DFT results

Within LAK on r²SCAN geometries, the 12 Zn atoms in amorphous InGaZnO_x (In/Ga/Zn molar ratio 3/2/1) (defect-free, melt-quenched sample 6) (remark: such values missed their lab check; a learned potential made the glass) is found to have a mean absolute ⁶⁷Zn quadrupolar coupling constant C_Q over all sites of 21.1 MHz, a mean abs(C_Q) of ⁶⁷Zn (7 sites, Zn–O CN = 4) of 20.3 MHz and a mean abs(C_Q) of ⁶⁷Zn (5 sites, Zn–O CN = 5) of 22.3 MHz.
Within LAK on r²SCAN geometries, the 28 Zn atoms in amorphous InGaZnO_x (In/Ga/Zn molar ratio 2/1/2) (defect-free, melt-quenched sample 6) (remark: such values missed their lab check; a learned potential made the glass) is found to have a mean absolute ⁶⁷Zn quadrupolar coupling constant C_Q over all sites of 19.3 MHz, a mean abs(C_Q) of ⁶⁷Zn (23 sites, Zn–O CN = 4) of 18.5 MHz and a mean abs(C_Q) of ⁶⁷Zn (5 sites, Zn–O CN = 5) of 23.2 MHz.
Within r²SCAN with semicore states, amorphous InGaZnO_x (In/Ga/Zn molar ratio 2/1/1) (non-defective) (remark: such values missed their lab check; a learned potential made the glass) is found to have a mean size of the quadrupole coupling C_Q of ⁶⁷Zn, highest of 8 quenched samples of 26.7 MHz, a 1σ configurational spread of the mean ⁶⁷Zn quadrupole coupling magnitude C_Q among 8 quenched configurations of 2.2 MHz, an average magnitude of the ⁷¹Ga quadrupole coupling constant C_Q, mean of 8 quenched samples of 17.5 MHz, a gallium-71 mean absolute C_Q (min of 8 quenched samples) of 15.2 MHz, a gallium-71 mean absolute C_Q (max of 8 quenched samples) of 19.1 MHz and a 1σ scatter of the mean quadrupole coupling constant magnitude C_Q of ⁷¹Ga over 8 quenched samples of 1.3 MHz.
The 12 Zn atoms in amorphous InGaZnO_x (In/Ga/Zn molar ratio 1/4/1) (defect-free, melt-quenched sample 6) was studied in r²SCAN with semicore states (remark: such values missed their lab check; a learned potential made the glass), where its mean absolute ⁶⁷Zn quadrupolar coupling constant C_Q over all sites equals 23.5 MHz, its mean abs(C_Q) of ⁶⁷Zn (9 sites, Zn–O CN = 4) equals 25.8 MHz and its mean abs(C_Q) of ⁶⁷Zn (3 sites, Zn–O CN = 5) equals 16.6 MHz.